* Ga-III in I4/mmm: SCAN density of states within about 0.2 eV of the Fermi level 0.345 states/eV per atom, mean Fermi velocity 17.35 10⁵ m/s
* cubic GeC in Fm-3m, on the lattice of SiC: GGA-PBE density of states within about 0.2 eV of the Fermi level 0.256 states/eV per atom, mean Fermi velocity 6.620 10⁵ m/s, shear modulus (Hill average) 247.8 GPa, Young's modulus (Hill average) 623.1 GPa, elastic constant C11 752.4 GPa, elastic constant C12 264.7 GPa
* NaCl-type LaAs, +1% uniaxial strain along [110]: optB88-vdW (remark: doubtful) density of states within about 0.2 eV of the Fermi level 0.102 states/eV per atom
* orthorhombic HfV2W3 in Cmmm: r²SCAN density of states within about 0.2 eV of the Fermi level 0.917 states/eV per atom
* rhombohedral TaSi4C3Ge2 in R3m: GFN1-xTB (tight binding) density of states within about 0.2 eV of the Fermi level 0.450 states/eV per atom
* rocksalt HfN in Fm-3m: LDA density of states within about 0.2 eV of the Fermi level 0.293 states/eV per atom, mean Fermi velocity 11.23 10⁵ m/s
* Ba2RuNbO6 in P4/mmm, +3% uniaxial strain along [110], other dimensions held: LDA density of states within about 0.2 eV of the Fermi level 0.423 states/eV per atom, spin polarisation near the Fermi level -7.09 %, largest spin moment on one atom 0.437 μB
* TiW in Cmmm, -1% biaxial strain in the (001) plane: r²SCAN+rVV10 density of states within about 0.2 eV of the Fermi level 1.289 states/eV per atom, mean Fermi velocity 4.282 10⁵ m/s
* tetragonal CuBiO2 in P4mm, at 8 GPa: r²SCAN+D4 density of states within about 0.2 eV of the Fermi level 0.159 states/eV per atom, mean Fermi velocity 5.521 10⁵ m/s
* tetragonal ZrVN2 in P4/mmm: GGA-PBEsol density of states within about 0.2 eV of the Fermi level 0.734 states/eV per atom, mean Fermi velocity 4.220 10⁵ m/s, spin polarisation near the Fermi level 33.75 %, largest spin moment on one atom 0.723 μB
* Nb2TaRu3 in P4/mmm: GGA-PBE density of states within about 0.2 eV of the Fermi level 1.028 states/eV per atom, Drude plasma energy (mean over directions) 5.226 eV, Drude plasma energy (in the basal plane) 5.414 eV, Drude plasma energy (along c) 4.828 eV, resistivity times mean free path, ρλ (mean over directions) 7.859 10⁻¹⁶ Ω m², resistivity times mean free path, ρλ (in the basal plane) 7.667 10⁻¹⁶ Ω m²
* monoclinic Li2CuO2 in C2/c: LDA (remark: doubtful) density of states within about 0.2 eV of the Fermi level 0.577 states/eV per atom